formula & case & functional & remark & thermodynamic threshold energy at 0 K [eV] \\
\hline
gas-phase dissociative electron attachment e⁻ + GeMe3(dmp) → GeMe2(dmp) + CH3⁻ & dmp: 3-dimethylaminopropyl & B2GP-PLYP-D3(BJ)//ωB97X-D3(BJ) & not checked against measurements & 3.38 \\
gas-phase dissociative ionization e⁻ + ScCl2(OSiMe3) → ScCl2⁺ + OSiMe3 + 2 e⁻ & - & PBE0-D3(BJ)//ωB97X-D3(BJ) & not checked against measurements & 12.77 \\